{"compound": "a-InGaZnO4 obtained at a quenching rate of 270 K ps⁻¹", "system": "Zn atom (neighbours O at 1.86, 1.88 and 1.89 Å; nearest metal Zn at 3.09 Å; 2.22 Å from the defect) at an O vacancy (charge +2; the missing O was bonded to 1 Ga and 2 Zn; nearest metals Zn at 2.2 Å, Zn at 2.4 Å, Ga at 2.5 Å, Ga at 2.7 Å and Ga at 2.7 Å)", "method": "LAK ΔSCF on r²SCAN geometries", "remark": "not checked against measurements; a learned potential made the glass; includes a lasting rearrangement of the glass; without the cell's charged background, about 0.2 eV higher per unit of positive charge", "Zn 2p XPS binding energy shift vs. the mean over Zn atoms in the defect-free film [eV]": 0.27}